Calculated properties

* cubic Sr$_{3}$GeO$_{5}$ in P-43m, no. 215, at 5 GPa: r²SCAN+D3(BJ) volume 15.7 Å³ per atom
* rhombohedral GaPTe$_{2}$ in R-3m, no. 166: LDA reflectance at 589 nm 84.76 %, refractive index at 589 nm 1.805, extinction coefficient at 589 nm 6.286, refractive index at 193 nm 1.661, extinction coefficient at 193 nm 1.858
* LaYO2H2 in P-4m2, 1 + 1 superlattice: r²SCAN+D3(BJ) volume 13.6 Å³ per atom
* trigonal HgZn$_{5}$Se$_{2}$Te$_{4}$ in P3m1, no. 156: PBEsol shear modulus (Hill average) 22.08 GPa, Young's modulus (Hill average) 58.02 GPa, elastic constant C11 82.14 GPa, elastic constant C12 39.23 GPa, elastic constant C13 30.70 GPa
* tetragonal HfV$_{3}$P$_{2}$ in I4mm, no. 107, -0.75% biaxial strain in the (110) plane: PBEsol lowest optical phonon at the zone centre (negative if imaginary) 127.3 cm⁻¹
* Na3NbS2Se2 in Fmm2: PET-OMAD-S (machine-learned potential) bulk modulus 25 GPa
* Nb3MoRu2 in Cmmm: LDA volume 15.5 Å³ per atom
* hexagonal Zr$_{2}$As in P-62m, no. 189: optB88-vdW formation energy -0.89 eV per atom
* orthorhombic Ta$_{2}$O$_{5}$ in Cmmm, no. 65, +3.6% biaxial strain in the (100) plane: vdW-DF-cx energy relative to the unstrained cell 50.35 meV/atom, mean in-plane stress, positive in tension 15.26 GPa
* monoclinic TlCl$_{2}$Br in Cm, no. 8: rVV10 volume 30.1 Å³ per atom
* orthorhombic YGaAl$_{2}$N$_{4}$ in Pmm2, no. 25, +1.2% uniaxial strain along [010]: r2SCAN lattice constant a 3.272 Å, lattice constant b 6.740 Å, lattice constant c 4.472 Å, density 4.522 g/cm³, mean distance to the nearest neighbour 1.961 Å, shortest distance from Al to its first shell of neighbours 1.911 Å
* tetragonal HgAlInSe$_{4}$ in I-4, no. 82: PET-OMAD-S (machine-learned potential) bulk modulus 31 GPa